{"formula": "Sc6MgCdC2", "sg": "Fm-3m", "case": "+1.5% biaxial strain in the (001) plane", "xc": "PBE", "electronic DOS in a window of about ±0.2 eV centered on the Fermi energy [states/eV per atom]": 1.240, "average in-plane stress (σ_xx + σ_yy)/2 (tensile > 0) [GPa]": 2.133}
{"formula": "orthorhombic W5Co", "sg": "Cmmm, No. 65", "xc": "r²SCAN+rVV10", "electronic DOS in a window of about ±0.2 eV centered on the Fermi energy [states/eV per atom]": 0.597, "spin polarisation near the Fermi level [%]": 8.96, "max. atomic spin moment m_s [Bohr magnetons]": 1.816}
{"formula": "NaCl-type LuBi", "case": "uniaxial [111] strain of +1.6%, laterally clamped", "xc": "WC", "electronic DOS in a window of about ±0.2 eV centered on the Fermi energy [states/eV per atom]": 0.151, "mean carrier speed at the Fermi energy [10⁵ m/s]": 7.653, "strain energy [meV atom⁻¹]": 2.210, "σ_uniaxial (tensile > 0) [GPa]": 1.472}
{"formula": "trigonal NbMoSe2S2", "sg": "P3m1, No. 156", "case": "ε_[1-100] = -1%, uniaxial", "xc": "rev-vdW-DF2", "electronic DOS in a window of about ±0.2 eV centered on the Fermi energy [states/eV per atom]": 0.473}